DFT results

Q: What does TASK give for O interstitial (O_i) near the interface, m-HfO2(001) on a-SiO2 (5.4 Å deep in the amorphous SiO2 measured from interface #2, number of Si bonds 2 for charge 0 e and 2 for charge -2 e) (remark: one site in one model; a metastable level in HSE06; the defect moves or rebonds away from this site; the same calculation in HSE06 missed its lab check)?
A: The thermodynamic transition level ε(0/-1) referenced to the valence band maximum of monoclinic HfO2 is 1.43 eV.

Task: estimate the r2SCAN+rVV10 result for an O vacancy near the interface of an amorphous HfO2 layer on a MoS2 monolayer (6.1 Å into the amorphous HfO2 from interface 1, total charge +2, reaction: H in the O vacancy + H on a nearby anion → the vacancy + H2) (remark: one path at one site in one model; the reactants have a lower arrangement; the products have a lower arrangement; only H's modes are counted; not checked against measurements).
Answer: ZPE correction to Ea,fwd with ordinary hydrogen (protium) -0.084 eV, ZPE(TS) − ZPE(initial state), D isotope -0.060 eV, ΔZPE‡_rev (H) -0.037 eV, ZPE correction to the reverse activation energy (D) -0.026 eV, zero-point energy contribution to ΔE of reaction, with hydrogen -0.047 eV and change in reaction energy due to zero-point energy, deuterated -0.034 eV

Task: estimate the r2SCAN on HSE06 geometries result for Ag on Si's site in 3C-SiC in F-43m (3C polytype, charge -2, spin 1/2, about C3v symmetry, nucleus: Si with 4 C at 1.87 to 1.89 Å, 4.6 Å from the atom with the most spin, mean of 3 alike) (remark: the isotropic part lacks core polarization).
Answer: A_iso(²⁹Si) -3.18 MHz and anisotropic ²⁹Si hyperfine constant b (A∥ = a + 2b) -0.86 MHz

Task: estimate the HSE06-D3(BJ)//r2SCAN+rVV10 result for the reaction Mg* + 2 F* + THF(g) → Mg vacancy + MgF2(THF)(g) at a top Mg atom (originally bonded to 5 F) on (110) MgF2 (in-plane supercell area: 1.58 nm2) (remark: not checked against measurements).
Answer: ΔE_rxn per atom removed (overall reaction) 4.67 eV

Task: estimate the r2SCAN on HSE06 geometries result for Ni on C's site in C in Fd-3m (charge -2, spin 1, about C3v symmetry, nucleus: C with 3 C at 1.48 to 1.50 Å and 1 Ni at 1.78 Å, 1.78 Å from the atom with the most spin, mean of 3 alike).
Answer: atomic spin population (Voronoi partitioning) 0.176 electrons

Q: What does DFT-PBEsol give for molybdenum on the zirconium site at the prism-plane a-type edge dislocation in zirconium in P6_3/mmc (b = 1/3⟨11-20⟩, line direction [0001], slip plane (1-100), one defect per 10.2 Å of dislocation line)?
A: The nearest-neighbor distance of Mo at the dislocation core is 2.62 angstrom, the Löwdin charge on Mo at the dislocation core is -0.04 e, the core-centre distance of the minimum-energy site is 1.6 angstrom and the excess Voronoi volume of the lowest-energy site, evaluated in the undecorated dislocation core is -4.2 %.

Task: estimate the PBEsol ΔSCF on r2SCAN+rVV10 geometries result for a C atom (in CO; bonded to O, and to N and Si of the surface) of reacted CO (turned into CH2NO (with NH2 from the slab, on Si)) on a-Si2N2O whose surface holds 1.7 NH2, 3.4 OH and 3.4 NH per nm² (adsorbate coverage of 0.85 per nm²) (remark: not checked against measurements; one small patch, and a learned potential made the glass; the surface is metastable, as it has a lower form; other products may be lower; less sure, as electrons probably drifted into a level that the hole pulls down).
Answer: C 1s BE shift (reference: C attached to O in CO vapor) -4.13 eV

Q: What does optB88-vdW//rev-vdW-DF2 give for the reaction Ni(iPr-dad)2* + O* → Ni(iPr-dad)* + CH3CH(CH3)NCH(O)CHNCH(CH3)CH3* on Ni(111) (iPr-dad: 1,4-diisopropyl-1,4-diazabutadiene) (remark: this method puts whole depositions too far uphill)?
A: The ΔEr (each adsorbed species calculated separately) is 0.29 eV.

Q: What does HSE06 ΔSCF on r2SCAN+rVV10 geometries give for a C atom (bonded to 3 H and N; C-N 1.45 Å; one of 7 alike) of intact adsorbed Zr(NMe2)4 on bare monoclinic-phase ZrO2 (-111) substrate (adsorbate coverage of 0.75 per nm²) (remark: not checked against measurements; at best metastable, as a reacted form is lower)?
A: The C 1s core-level shift (CLS) vs. gas-phase Zr(NMe2)4 C bonded to 3 H and N, mean of 8 alike atoms is -0.46 eV.

Task: estimate the DFT-HSE06 result for an O vacancy with added F near the interface of nitrided SiO2 on the polar faces of 4H-SiC (0.9 Å into the amorphous SiO2 from interface 1, the Si face, (0001), of 4H-SiC against nitrided SiO2) (remark: one site in one model).
Answer: net spin moment of the cell at charge 0 1 Bohr magnetons, nearest-neighbor distance of the F atom, to Si, charge state 0 1.579 angstrom, IAO-based partial atomic charge on F at total charge 0 -0.54 e and maximum on-site spin moment from Hirshfeld partitioning, on Si, charge state 0 0.58 Bohr magnetons

Q: What does optB88-vdW//rev-vdW-DF2 give for dissociation of adsorbed CH2NH2 into CH2NH* and H* on Al-terminated ZrAl3(110) (D0₂₃ structure) (remark: the same calculation in rev-vdW-DF2 missed its lab check)?
A: The ETS − EIS, with the adsorbed reactant as initial state is 1.42 eV.

Q: What does r2SCAN+rVV10 give for the etch step (*N)2(*NH)SiF + HF(g) + HF(g) → (*N)2SiF2···*NH2 + HF(g) (HF adding across the Si-N back bond (to *NH), with a second HF as the proton's relay) on β-Si3N4(0001) with surface densities of 6.0 NH2/nm² and 6.0 NH/nm² (in-plane supercell area: 1.50 nm2)?
A: The zero-point correction to the activation barrier from the adsorbed state is -0.01 eV, the ZPE correction to ETS (referenced to separated reactants) is 0.16 eV and the ΔZPE of reaction (separated reactants → separated products) is 0.14 eV.

Q: What does DFT-PBEsol give for the band of the scissor of CH2 bonded to O and Ru (one mode per cell) at the reacting site after the step OMe* → H2C=O* + H* (earlier: OMe is adsorbed alone) on Ru(0001) with no preadsorbed species (slab model with a cell area of 1.0 nm²) (remark: not checked against measurements; the product may have lower forms)?
A: The IIR per cell (E ⊥ surface) is 2.3 km/mol.

Task: estimate the DFT-r2SCAN result for Hf0.5Zr0.5O2 + 6.25 at.% Eu (cation basis), orthorhombic Pbca, antipolar, with 1.56% of O sites empty to balance the dopant charge (σ = 0, single SQS configuration, Hf15Zr15Eu2O63) (remark: not checked against measurements).
Answer: energy relative to the polar o-phase (Pca2_1) -8.4 meV per formula unit

Q: What does r2SCAN+rVV10 give for perovskite SrHfO3 with 1 Bi_Sr and 1 Na_Sr substitutions in 8 formula units (lowest-energy configuration found, zero stress, space group P1, pseudocubic axes with a ≤ b ≤ c) (remark: not checked against measurements; functionals give different space groups; includes local shifts around the defects)?
A: The polar displacement parallel to a averaged over hafnium sites is 0.020 angstrom, the site-averaged Hf polar displacement δb is 0.014 angstrom and the polar displacement parallel to c averaged over hafnium sites is 0.019 angstrom.

Q: What does r2SCAN ΔSCF on r2SCAN+rVV10 geometries give for an O atom (in ClHOSb; bonded to H and Sb; accepting an H bond from O, donating an H bond to O) of the adsorbed product of the step O-SbCl2* + H2O → O-SbCl(OH)* + HCl (earlier: SbCl3 binds at O-H and loses Cl as HCl) on low-cristobalite SiO2 (101) facet terminated by single silanols at 4.9/nm² (adsorbate coverage of 0.61 per nm²) (remark: its lab check passed, but had no case like this; the product may have lower forms; less sure, as electrons probably drifted into a level that the hole pulls down)?
A: The O 1s BE (vs. E_vac of the adsorbate-free surface, one-point calibration to experiment) is 537.91 eV, the ΔBE(O 1s) vs. the substrate peak is -0.06 eV and the final-state contribution to the O 1s core-level shift relative to the substrate peak is -0.27 eV.

Q: What does DFT-r2SCAN give for Pca2₁ ZrO2 with 6.25% Ga on cation sites, compensated by vacancies on 1.56% of O sites (in-plane lattice fixed to the polar phase's (001) plane at +3% biaxial strain, most stable orientation of this phase, one Zr30Ga2O63 special quasirandom structure) (remark: not checked against measurements)?
A: The calculated energy gap (counting any defect levels) is 4.01 eV.

Q: What does r2SCAN-D4/SMD//B3LYP-D4 give for the oxidation reaction of GeH3-SiH3 (cluster representation of SiGe) at its Ge–Si bond with the aqueous H2O2/F⁻ system (multi-step oxidation pathway, 3 extra explicit waters, 1 mol L⁻¹ pre-associated etchant) (remark: this method missed its lab check; no saddle was found, so a constrained structure stands in for it; in ωB97M-V/SMD it lies below a neighboring minimum, so is no barrier from that side)?
A: The ΔG‡ for Si-O bond formation via TS3 measured from the separated reactants at 25 °C is 56.0 kJ mol⁻¹.

Q: What does LAK with a full core hole on r2SCAN geometries give for an O atom (neighbours Ga at 1.81 Å (which has 4 O), Zn at 1.93 Å (4 O), Zn at 1.93 Å (4 O)) in low-density non-crystalline InGaZnO4 (mass density 5.53 g/cm³) (pristine structure from quench run 8, 1 eV line broadening, absolute energy scale set by the measured peak of ZnO) (remark: not checked against measurements; a learned potential made the glass)?
A: The X-ray absorption cross-section σ at O K-edge peak 1 of 2 is 0.95 Mb and the O K-edge XAS peak cross-section (peak 2 of 2) is 1.15 Mb.

Task: estimate the optB88-vdW//rev-vdW-DF2 result for the Ti(CH2)Cl3–H bond-breaking step Ti(CH3)Cl3* → Ti(CH2)Cl3* + H* on Si-terminated C54-TiSi2(111) with 17.6 H nm⁻² preadsorbed (periodic surface cell of 1.36 square nanometres) (remark: the same calculation in rev-vdW-DF2 missed its lab check on clean surfaces' barriers; the layer has a lower arrangement that the search missed; the surface itself rearranges; the layer rearranges into a higher form than its reference, and a lower one may exist; the search may have missed a lower arrangement of the layer; may include a further rebuilding of the surface; the clean surface was searched harder than the layer).
Answer: coverage-induced shift of the transition-state energy from its clean-surface value, both relative to the gas phase 0.99 eV

Q: What does LAK on r2SCAN geometries give for a Zn atom (bonded to 4 O; to 5 O without the defect; 2.35 Å from the defect) at an O vacancy (charge +2; the missing O was bonded to 4 Zn; nearest metals Zn at 2.0 Å, Zn at 2.4 Å, Zn at 2.8 Å, Zn at 2.8 Å and Zn at 3.1 Å) in amorphous oxide of In and Zn in the atomic ratio 1:2 (remark: such values missed their lab check; a learned potential made the glass; includes a lasting rearrangement of the glass)?
A: The ⁶⁷Zn quadrupolar coupling constant C_Q is 15.3 MHz.

Task: estimate the harmonic transition-state theory on rev-vdW-DF2 result for N2O(ads) → NO(ads) + N(ads) on acetylacetonate-covered Ir(111) (3.1 ligands/nm²) (1.61 nm² cell, acac: acetylacetonate) (remark: this method missed its lab check on clean surfaces' barriers; an adsorbed state may be short-lived; the layer has a lower arrangement that the search missed; the barrier may be far too high, as the path may not begin at the reactant's lowest pose; the search may have missed a lower arrangement of the layer).
Answer: log10 of the forward rate coefficient in s⁻¹ at 200 °C 2.7, log10 of the forward rate coefficient in s⁻¹ at 300 °C 4.5 and log10 of the forward rate coefficient in s⁻¹ at 400 °C 5.8

Task: estimate the ωB97M-V with measured sublimation enthalpies and rev-vdW-DF2's formation energy of the solid result for the reaction Sc(N(CH3)2)3(g) + SiH2Cl2(g) → ScSi(s) + 3 CH3NCH2(g) + 3/2 H2(g) + 2 HCl(g) (remark: this method missed its lab check).
Answer: ΔHr at 298 K 3.67 eV

Task: estimate the DFT-HSE06 result for a defect pair of Lu replacing Hf and Ta replacing Hf in m-hafnium oxide (charge +1, spin 1/2, about C1 symmetry, nucleus: O with 1 Ta at 1.91 Å, 1 Hf at 2.19 Å and 1 Lu at 2.20 Å, 2.85 Å from the atom with the most spin).
Answer: spin-up minus spin-down p occupation in the atom's PAW sphere 0.023 electrons